{"formula": "Fe13Sn3", "sg": "Pm-3m, No. 221", "xc": "r2SCAN meta-GGA", "mean formation energy of a set of vacancies [eV]": 0.68}
{"formula": "Sc5Pt2Sb", "sg": "I4/mcm, No. 140", "xc": "r2SCAN meta-GGA", "mean formation energy of a set of vacancies [eV]": 1.45}
{"formula": "fcc Ir", "xc": "r2SCAN meta-GGA", "mean formation energy of a set of vacancies [eV]": 1.65}
{"formula": "C15 ScAl2", "sg": "Fd-3m", "xc": "DFT (PBEsol)", "mean formation energy of a set of vacancies [eV]": 1.78}